HSE predicts that monoclinic ordered Lu$_{2}$Pt$_{2}$Al$_{0.5}$Ga$_{0.5}$ (C2/m, No. 12) has an energy of formation of -1.3 eV per atom.
SCAN+rVV10 gives LiNbF6 (Fm-3m) an energy of formation of -3.4 eV per atom.
optB88-vdW predicts that rhombohedral Ge1 Se6 Ti1 Zr1 (R3, No. 146) (remark: doubtful: it includes the strain energy of another functional's geometry) has an energy of formation of -0.9 eV per atom.
GGA-PBEsol predicts that CdSiN2 (I-42d) has an energy of formation of -0.7 eV per atom.
PET-OMat-S (machine-learned potential) gives Pd2AgAl (P4/mmm) an energy of formation of -0.6 eV per atom.
HSE gives monoclinic Hf1 Pt1 S6 Zr1 (Cm, No. 8) (remark: doubtful: it includes the strain energy of another functional's geometry) an energy of formation of -1.3 eV per atom.
MACE-MPA-0 (machine-learned potential) predicts that NiAu2Cu (Pmmm) has an energy of formation of 0.0 eV per atom.
r2SCAN+SOC predicts that trigonal ordered Sr$_{0.5}$Ca$_{0.5}$AgGa (P$\bar{3}$m1, No. 164) has an energy of formation of -0.4 eV per atom.